{"formula": "MgPbS2", "sg": "P4/mmm, no. 123", "xc": "GGA-PBEsol", "electronic DOS in a window of about ±0.4 eV centered on the Fermi energy [states/eV per atom]": 0.037, "ΔH_mix relative to PbS (Fm-3m) and MgS (Fm-3m) [meV atom⁻¹]": 166.5}
{"formula": "bct Sn", "sg": "I4/mmm, no. 139", "xc": "PBE+D3(BJ)", "electronic DOS in a window of about ±0.4 eV centered on the Fermi energy [states/eV per atom]": 0.528}
{"formula": "Hf3TaB8", "sg": "P6/mmm, no. 191", "xc": "GGA-PBEsol", "electronic DOS in a window of about ±0.4 eV centered on the Fermi energy [states/eV per atom]": 0.164, "Hill-averaged shear modulus GH [GPa]": 244.0, "aggregate Young's modulus Y (VRH) [GPa]": 566.5, "stiffness matrix element C11 [GPa]": 624.2, "stiffness matrix element C12 [GPa]": 85.17, "stiffness matrix element C13 [GPa]": 160.2}
{"formula": "LaPb3", "sg": "Pm-3m, no. 221", "xc": "WC+SOC", "electronic DOS in a window of about ±0.4 eV centered on the Fermi energy [states/eV per atom]": 0.555}